Compound	Symmetry	Case	Theory	Remark	Result
C54 TiSi2(001) with 3.8 Cl atoms per nm², deposited at random and annealed	-	mean of 2 samples, 157 Å² surface cell, with a the shortest axis and c the longest	LAK + Boltzmann transport	the same calculation in r2SCAN missed its lab check on pure metals; the bare face reconstructs in this cell; the samples are probably one ordered structure	1 − p, with p the Fuchs specularity parameter (0 for specular reflection) 0.334; excess resistivity × film thickness per surface, thick-film limit, mean over current directions 5.47 μΩ cm nm; resistivity size-effect coefficient per surface, Δρ × t, thick-film limit, transport along [100] 5.03 μΩ cm nm; resistivity size-effect coefficient per surface, Δρ × t, thick-film limit, transport along [010] 5.93 μΩ cm nm
an isolated pair of neutral H and C atoms	-	lowest electronic state found, the interaction energy over the bare nuclei's repulsion	scalar-relativistic r2SCAN	not checked against measurements	screening function χ at an internuclear separation of 0.25 Å 0.372; screening function χ at an internuclear separation of 0.3 Å 0.311; screening function χ at an internuclear separation of 0.35 Å 0.255; screening function χ at an internuclear separation of 0.4 Å 0.206; screening function χ at an internuclear separation of 0.45 Å 0.162; screening function χ at an internuclear separation of 0.5 Å 0.124
solid Co(SiF3)(CO)4	-	molecular crystal, space group Cmce, 4 formula units per primitive cell	r2SCAN-D4//rev-vdW-DF2	the same calculation in rev-vdW-DF2 missed its lab check on differences between like compounds	static-lattice sublimation energy 67.0 kJ mol⁻¹; ΔH_subl at T = 298 K 62.2 kJ mol⁻¹; ΔE_disp (D4 part of the static sublimation energy) 38.5 kJ mol⁻¹
MoCoB	Pnma	r²SCAN geometry, b < a < c setting	LAK + Boltzmann transport with a constant mean free path	the same calculation in r2SCAN missed its lab check	apparent carrier conc. n_Hall at 295 K (from magnitude of avg. R_H) 2.82 ×10²² cm⁻³; Hall mobility μ_H at 295 K per nanometer of mean free path 0.618 cm²/Vs
gaseous Nb(NMe2)3⁺	-	doublet, cation of: tris(dimethylamido)niobium	ωB97X-D3(BJ)	-	Hirshfeld partial charge on niobium 0.78 e; Hirshfeld charge per dimethylamido ligand 0.07 e; Hirshfeld N_α − N_β for the Nb atom 0.97; Hirshfeld spin population on each NMe2 ligand 0.01
bare MgO (100) substrate	-	surface Mg atom (bonded to 5 O, and to Cl of the adsorbate; 0.1 Å above the adsorbate-free surface's top heavy atom; one of 4 alike) beside intact adsorbed TiCl4, θ = 0.71 nm⁻²	r2SCAN on r2SCAN+rVV10 geometries	a bond of the surface opens	Bader effective charge of magnesium in the ground state 1.68 e; Mg Bader charge (core-hole state, incl. hole charge) 2.26 e
wurtzite ZnO	-	interstitial Mn (Mn_i) diffusion, path: the lowest for long-range travel, charge +2	DFT (PBEsol)	a rival form or path lies close; the supercell may bias an open shell's anisotropy; not checked against measurements	lowest eigenvalue of the saddle-point elastic dipole tensor relative to the orientation-averaged ground state (positive for lattice expansion) -0.9 eV; second-largest eigenvalue of the migration dipole tensor P_sad − ⟨P_gs⟩, ground state averaged over its orientations, positive sign for dilation 1.8 eV; largest principal value of the saddle-point elastic dipole tensor relative to the orientationally averaged ground-state dipole tensor (positive for lattice expansion) 3.8 eV
free-standing slab model of the anatase (I41/amd) TiO2 (110) surface containing 12 cation layers	-	clean slab	one-shot HSE06 on r2SCAN+rVV10 orbitals and geometries	not checked against measurements	E_surf (mean of both faces) 1.2 J/m²
loss of one H atom from adsorbed AlH(CH3)2I to the surface, forming Al(CH3)2I* and H*, on Al-terminated Al3Ti(110)	-	-	r2SCAN+rVV10//rev-vdW-DF2	this method puts whole depositions too far uphill; a bond is so stretched that an adsorbate may be little more than its pieces; an adsorbate has partly split	reaction energy for separately adsorbed reactants and products 0.11 eV
TiN(111) with a complete O monolayer at the would-be N positions and 1/3 ML of H bound to O	-	C atom (bonded to H, O and C, and to Ti of the surface) of intact adsorbed benzaldehyde, θ = 1.08 nm⁻²	r2SCAN ΔSCF on r2SCAN+rVV10 geometries	not checked against measurements; an idealized termination; a bond of the surface opens	core-level C 1s binding-energy shift (relative to C bonded to H, O and C in gaseous benzaldehyde, after adding the adsorbate-free surface's work function) -4.61 eV; initial-state part of the C 1s shift (relative to C bonded to H, O and C in gaseous benzaldehyde, after adding the adsorbate-free surface's work function) -2.06 eV; final-state (screening) part of the C 1s shift (relative to C bonded to H, O and C in gaseous benzaldehyde, after adding the adsorbate-free surface's work function) -2.55 eV
BaCu8P4	I4/m	r2SCAN structure	r2SCAN + Boltzmann transport with a constant relaxation time	this method missed its lab check on Hall coefficients for a constant mean free path; so anisotropic that a polycrystal's value can lie far from the mean	ordinary R_H (B ∥ a, B → 0, 295 K) 3.06 ×10⁻¹⁰ m³/C; low-field ordinary Hall coefficient R_H at 295 K for B ∥ c 9.44 ×10⁻¹⁰ m³/C; ordinary Hall coefficient R_0 in the weak-field limit at 295 K, averaged over directions (negative for electron-like carriers) 5.18 ×10⁻¹⁰ m³/C
gaseous SbCl2Br⁻	-	doublet, anion of: bromodichloroantimony	ωB97X-D3(BJ)	-	center-to-ligand d_min(Sb–Cl) 2.365 Å; maximum centre-to-ligand Sb–Cl distance 2.563 Å; Sb–Br distance 2.750 Å; smallest Br–Sb–Cl bond angle 90 °; max. bond angle Br-Sb-Cl 179 °; Cl–Sb–Cl angle 90 °